DFT results

Calculations on the (Ti_Si + S_C) complex in 4H-SiC (4H polytype, charge +1, spin 1/2, on the quasi-cubic site of C and the quasi-cubic site of Si, about Cs symmetry, nucleus: Ti with 4 C at 1.97 to 2.40 Å, 1 S at 2.39 Å and 1 Si at 2.64 Å, part of the defect and with the most spin) with DD-PBE0 on HSE06 geometries (remark: transition-metal guests' couplings missed their lab check; not fully relaxed; much of the isotropic part may be the PAW potential's error; the orbital term is left out, and may be large) yield an isotropic part of the ⁴⁷Ti hyperfine tensor of 29.6 MHz.
With r²SCAN on HSE06 geometries, we obtain for the point defect Ti_Ga in zinc-blende GaP (F-43m, #216) (charge -1, spin 1, about Td symmetry, nucleus: Ti with 4 P at 2.45 Å, part of the defect and with the most spin) (remark: transition-metal guests' couplings missed their lab check; much of the isotropic part may be the PAW potential's error; the orbital term is left out, and may be large; in a test radical the isotropic part was over 25% off the all-electron value) an isotropic part of the ⁴⁷Ti hyperfine tensor of -1.14 MHz.